Compound & Symmetry & Case & Functional & Remark & E$_{vac}$ − E$_{VBM}$ [eV] & experiment \\
\hline
SnGeBi$_4$Te$_8$ & No. 12 & two-dimensional (2D) nanosheet, 2-layer stack & hybrid DFT (HSE06) & - & 5.2 & - \\
(100) In$_3$PAsSb surface & No. 44 & 6.6 Å thin film & DFT-PBE & - & 4.7 & - \\
(11$\bar{2}$0) SnSiGe$_2$ surface & No. 160 & 8.3 Å film with H-terminated surfaces & DFT-PBE & - & 4.6 & - \\
3R-MoSe2 & R3m & sheet, 2 layers & WC & doubtful & 5.0 & - \\
(11$\bar{2}$0) InGaSb$_2$ surface & No. 156 & 9.1 Å thin film & PBEsol+D3 & - & 4.8 & - \\
(10$\bar{1}$0) wurtzite GaN surface & - & 5.5 Å thin film & DFT-PBEsol & - & 5.8 & GaN (P63mc): ionisation energy = 7.5 eV (p-type; sum of electron affinity and band gap) \\
ZrPtSe$_4$ & No. 10 & two-dimensional (2D) nanosheet, 1-layer slab & DFT (LDA) & - & 5.3 & - \\
(11$\bar{2}$0) GaAl$_2$Sb$_3$ surface & No. 156 & 6.5 Å thin film & hybrid DFT (HSE06) & - & 5.2 & - \\
(11$\bar{2}$0) Ga$_2$AlP$_3$ surface & No. 156 & 7.8 Å thin film & DFT (LDA) & - & 5.6 & - \\
MoSSe & No. 8 & two-dimensional (2D) nanosheet, 2-layer stack & r2SCAN+D3(BJ) & doubtful & 5.5 & - \\
(11$\bar{2}$0) MgZn$_2$O$_3$ surface & No. 156 & 8.0 Å thin film & DFT-PBE & - & 5.6 & - \\
(11$\bar{2}$0) BiAs surface & No. 160 & 8.4 Å thin film & DFT-PBE & - & 4.4 & - \\
(110) chalcopyrite AgInSe$_2$ surface & No. 122 & 8.6 Å thin film & DFT-PBEsol & - & 5.6 & - \\
As4P3Br3 & - & sheet & hybrid DFT (HSE06) & doubtful & 5.9 & - \\
Hf2ZrS2Se4 & Cm & sheet, 1 layer & rev-vdW-DF2 & - & 5.9 & - \\
(11$\bar{2}$0) Cd$_2$SSe surface & No. 156 & 4.3 Å thin film & PBEsol+D3(BJ) & - & 6.1 & - \\
(010) Ga$_2$AlSb$_3$ surface & No. 44 & 19.5 Å thin film & DFT-PBE & - & 4.4 & - \\
CdI2-type MgI$_2$ & - & two-dimensional (2D) nanosheet, 2-layer stack & DFT (LDA) & - & 6.7 & - \\
GeSiO4 & P21/c & (001) surface, 7.1 Å film & SCAN & - & 7.6 & - \\
MoS$_2$ & - & two-dimensional (2D) nanosheet, with -2.4% equibiaxial strain applied in the sheet plane & RPBE & - & 5.7 & - \\
(010) InGa$_2$N$_3$ surface & No. 44 & 5.0 Å thin film & HSE06@PBE & - & 6.7 & - \\
(11$\bar{2}$0) AlBAs$_2$ surface & No. 160 & 9.1 Å thin film & LAK & - & 5.1 & - \\
Ge$_2$CO$_2$ & No. 119 & two-dimensional (2D) nanosheet, 2-layer stack & PBEsol+D3(BJ) & - & 7.5 & - \\
MgGeBr$_6$ & No. 146 & two-dimensional (2D) nanosheet, 2-layer stack & PBE+D3(BJ) & - & 7.1 & - \\
O$_6$Pb$_2$SSe & - & nanosheet & HSEsol & doubtful & 6.7 & - \\
β-PbO & - & two-dimensional (2D) nanosheet, 1-layer slab & PBE+D3 & - & 4.6 & - \\
BAs & - & two-dimensional (2D) nanosheet & DFT-PBEsol & - & 5.0 & - \\
(010) InGaAlP$_3$ surface & No. 44 & 5.9 Å thin film & HSE06@PBE & - & 5.8 & - \\
ScAlN2 & Pmmn & (010) surface, 10.9 Å film & DFT-PBEsol & - & 4.0 & - \\
stishovite (SiO$_2$) & - & (100) surface, 8.4 Å thin film & DFT-PBE & - & 8.7 & SiO2 (amorphous): ionisation energy = 9.4 eV \\
(11$\bar{2}$0) InAl$_2$P$_3$ surface & No. 156 & 5.9 Å thin film & DFT-PBEsol & - & 5.5 & - \\
Ba2Si & Fm-3m & (111) surface, 18.5 Å film & hybrid DFT (HSE06) & doubtful: the step to a band edge, which was taken from another method's bands, may not hold here & 2.1 & - \\